Solute Pt atoms in hafnium metal (Hf) in P6_3/mmc was studied in optB86b-vdW on r2SCAN geometries (remark: the same calculation in r2SCAN missed its lab check on differences between solutes), where its equilibrium activation energy of diffusion by vacancies, from its most stable site equals 3.04 eV.
Within HSE06 ΔSCF on r2SCAN geometries, the carbon-beryllium pair (C_{B}–Be_{B}) in hexagonal boron nitride (at the measured lattice, charge 0, atom: Be with 3 N at 1.53 to 1.59 Å, part of the defect) (remark: such values missed their lab check, which had only other elements) is found to have a core-level Be 1s binding-energy shift (relative to Be on B's site at charge -1) of 1.46 eV.
Within DD-RSH-CAM, germanium-site platinum (Pt_{Ge}) in Ge4Se3S in P-1 (ordered alloy, 2i site coordinated by 1 S and 2 Se, mean distance 2.53 Å) is found to have a distance from the Pt atom to its nearest neighbour, S (charge +1) of 2.49 Å, a displacement of the Pt atom from the lattice site (charge +1) of 0.91 Å, a distance from the Pt atom to its nearest neighbour, S (charge 0) of 2.40 Å, a displacement of the Pt atom from the lattice site (charge 0) of 1.36 Å, a distance from the Pt atom to its nearest neighbour, Se (charge -1) of 2.48 Å and a displacement of the Pt atom from the lattice site (charge -1) of 0.94 Å.
Within r2SCAN ΔSCF, a Ga atom (with a share of the trapped electrons; neighbours O at 1.87, 1.93 and 2.00 Å; nearest metal In at 2.74 Å; 2.22 Å from the defect) at an O vacancy holding one H (charge -1; as H on metal; the missing O was bonded to 1 In, 1 Ga and 2 Zn; nearest metals In at 2.0 Å, Zn at 2.0 Å, Zn at 2.1 Å, Ga at 2.2 Å and Zn at 3.4 Å) in amorphous In-Ga-Zn-O (In:Ga:Zn = 1:1:2) (remark: not checked against measurements; a learned potential made the glass; metals trap two of the electrons, and in HSE06 such forms are almost never as stable as charge +1; without the cell's charged background, about 0.2 eV higher per unit of positive charge) is found to have a core-level Ga 2p binding-energy shift (relative to its element's mean in the defect-free film) of -0.15 eV.
Within r2SCAN+rVV10, SiHCl3 adsorption on fluorinated rutile-phase TiO2(110) (5.2 F_t and 5.2 F_br per nm²) (undissociated, 0.87 molecules/nm²) (remark: the surface is metastable, as it has a lower form; at best metastable, as a reacted form is lower in r2SCAN+rVV10) is found to have a shortest nonbonded distance from adsorbate Cl to surface F of 3.08 Å, a largest change in Si-Cl bond length on adsorption of -0.003 Å and a largest change in Si-H bond length on adsorption of 0.000 Å.
substitutional Mn on the Ru site at the RuAl(110)/Ti(0001) coincidence interface (on the most compressed Ru site, 1 solute/1.26 nm², 10:18 surface cells, twisted by 5.3°, Ti strained by -2.2% and -4.2% in plane) was studied in r²SCAN (remark: not checked against measurements; an idealized interface, with no sites tried inside the Ti), where its segregation energy from a substitutional site in bulk RuAl (negative if bound) equals 0.19 eV.
Within rev-vdW-DF2, atomic S on the Nb(110) surface (1.6 S atoms/nm², most stable site) is found to have a largest displacement of a host atom of 0.11 Å and a strain energy of the host lattice of 0.12 eV.
Within TASK, interstitial hydrogen near the SiO2/Si(001) heterointerface (depth of 0.6 Å in amorphous SiO2 from interface 1, 2 Si neighbor(s) in charge state +1, 1 Si neighbor(s) in charge state -1) (remark: one site in one model; its rebonding leaves an atom further out short of a bond; its depth differs with its charge; the same calculation in HSE06 missed its lab check) is found to have an effective correlation energy U (charge 0) of 0.19 eV.
An O atom (bonded to 4 In; 3.40 Å from the defect) at an O vacancy (charge +2; the missing O was bonded to 2 In and 1 Ga; nearest metals Ga at 2.1 Å, In at 2.2 Å, In at 2.3 Å, In at 3.1 Å and Zn at 3.4 Å) in amorphous In-Ga-Zn-O (In:Ga:Zn = 3:1:1) was studied in r²SCAN (remark: such values missed their lab check; a learned potential made the glass), where its quadrupole coupling C_Q of ¹⁷O equals 2.86 MHz and its field-gradient asymmetry η equals 0.62.
Within DFT-LDA, strontium and titanium co-doped zinc blende GaN, 4.17 at.% Sr and 4.17 at.% Ti on the cation sublattice (σ = 0, single SQS configuration, Ga44Sr2Ti2N48) (remark: not checked against measurements) is found to have a lattice constant a of 4.501 Å.
Within transition-state theory on RPBE with PBEsol's prefactor, a single Sn adatom at a close-packed step of Rh(100) (remark: the same calculation in r2SCAN+rVV10 missed its lab check on barriers) is found to have a rate per path of descending the step by a hop (25 °C) of 0.00099 s⁻¹, a rate per path of descending the step by a hop (100 °C) of 1.2 s⁻¹, a rate per path of descending the step by a hop (250 °C) of 4300 s⁻¹ and a rate per path of descending the step by a hop (400 °C) of 390000 s⁻¹.
Co(tmeda)Cl2* + H* → Co(tmeda)Cl* + HCl* on the Co(0001) surface (tmeda: tetramethylethylenediamine) was studied in r2SCAN+rVV10//rev-vdW-DF2 (remark: this method puts whole depositions too far uphill; a bond is so stretched that an adsorbate may be little more than its pieces; a pose with a barely broken bond is lower), where its reaction energy (each species adsorbed separately) equals 2.24 eV.
Within TASK, V_As near the interface of coherently strained In0.5Ga0.5P on GaAs(001) (2.1 Å into the GaAs from interface 1, site bonded to 4 Ga) (remark: one site in one model; a metastable level in HSE06; the same calculation in HSE06 missed its lab check) is found to have a transition level above valence band of GaAs (+1/0) of 0.66 eV and a transition level above valence band of GaAs (0/-1) of 0.66 eV.
Al(hfac)(CH3)2* -> Al(CH3)2* + hfac* on Cu(111) (hfac: hexafluoroacetylacetonate) was studied in r2SCAN+rVV10//rev-vdW-DF2 (remark: this method puts whole depositions too far uphill), where its reaction energy (each species adsorbed separately) equals 0.99 eV.
Boron-site tungsten (W_{B}) in Al7BN8 in Cm (ordered structure, atoms exchanged with the bulk elements) was studied in HSE (remark: a hybrid suits this metal reservoir poorly; not checked against measurements), where its formation energy with Fermi level in mid gap equals 2.15 eV, its most stable charge with Fermi level in mid gap equals 1 e, its formation energy with Fermi level at valence band top (charge +3) equals -3.75 eV, its formation energy with Fermi level at valence band top (charge +2) equals -2.33 eV, its formation energy with Fermi level at valence band top (charge +1) equals -0.37 eV and its formation energy with Fermi level at valence band top (charge 0) equals 3.28 eV.
Within DD-RSH-CAM, gallium-site niobium (Nb_{Ga}) in zinc-blende gallium monophosphide in F-43m is found to have a lowest stable charge of -1 e.